Q: What does MACE-MPA-0 (machine-learned potential) give for Y$_{5}$In$_{3}$O$_{12}$ in P1, No. 1?
A: The G$_{H}$ is 56.54 GPa, the polycrystalline Young's modulus (Hill) is 149.6 GPa, the ω$_{max}$(Γ) of the simulation cell is 562.9 cm⁻¹, the mixing energy relative to In$_{2}$O$_{3}$ and Y$_{2}$O$_{3}$ in the Pbcn structure is 6.397 meV/atom, the ν$_{VRH}$ is 0.323 and the longitudinal wave speed c$_{L}$ in a polycrystal is 6.051 km s⁻¹.

Q: What does DFT (PBE) give for the (111) surface of W in Pm-3n (6.9 Å film)?
A: The D(E) averaged from about 0.2 eV below to about 0.2 eV above E$_{F}$ is 1.008 states/eV per atom.

Task: estimate the PET-OMat-S (machine-learned potential) result for InGaAs2 in Cm.
Answer: average volume per atom 27 Å³ per atom

Q: What does PET-OMat-S+D3(BJ) (machine-learned potential) give for In$_{4}$Sb$_{3}$P in P-43m, No. 215?
A: The G$_{H}$ is 20.08 GPa, the polycrystalline Young's modulus (Hill) is 52.66 GPa, the elastic stiffness coefficient c$_{11}$ is 63.20 GPa, the elastic stiffness coefficient c$_{12}$ is 38.20 GPa, the elastic stiffness coefficient c$_{44}$ is 27.59 GPa and the ω$_{max}$(Γ) of the simulation cell is 272.3 cm⁻¹.